DFT results

ZrTi3W2Si4 [Amm2, orthorhombic]
functional: r2SCAN meta-GGA
D_calc: 7.755 g cm⁻³
⟨d_NN⟩: 2.485 Å
lattice constant a: 3.556 Å
unit-cell parameter b: 9.218 Å
lattice parameter c: 9.339 Å
average nearest-neighbor distance around Ti (CN = 6): 2.619 Å